Computed values

Compound  System  Method  Remark  Peak cross-section of the O K-edge absorption (1st of 4 peaks) [Mb]  Peak cross-section of the O K-edge absorption (2nd of 4 peaks) [Mb]  Peak cross-section of the O K-edge absorption (3rd of 4 peaks) [Mb]  Peak cross-section of the O K-edge absorption (4th of 4 peaks) [Mb]
amorphous InGaZnO4  O atom (neighbours Ga at 2.05 Å (which has 6 O), Zn at 2.05 Å (5 O), Ga at 2.09 Å (4 O), In at 2.15 Å (5 O); 2.85 Å from the defect) at an O vacancy (charge 0; the missing O was bonded to 2 Ga and 1 Zn; nearest metals Ga at 1.6 Å, Zn at 1.6 Å, Ga at 1.7 Å, Zn at 3.1 Å and In at 3.3 Å), 1 eV broadening, energy scale calibrated to ZnO's measured peak  r2SCAN with a full core hole  not checked against measurements; a learned potential made the glass  1.08  0.76  0.64  0.39